DFT results

Q: What does HISS give for the point defect Pb(Si) in β-silicon nitride (space group P63/m, #176) (net spin 1 μB at charge -1 and 0 μB at charge -2) (remark: one charge is never the lowest (negative U); it has rearranged away from the named sites; one vibration describes it poorly; such values missed their lab check)?
A: The Huang Rhys factor (charge -1, from the geometry of charge -2) is 61, the effective phonon energy (charge -1, along the -1/-2 configuration coordinate) is 20 meV, the Huang Rhys factor (charge -2, from the geometry of charge -1) is 180, the effective phonon energy (charge -2, along the -1/-2 configuration coordinate) is 15 meV and the emission width at 0 K (hole capture at charge -2) is 0.41 eV.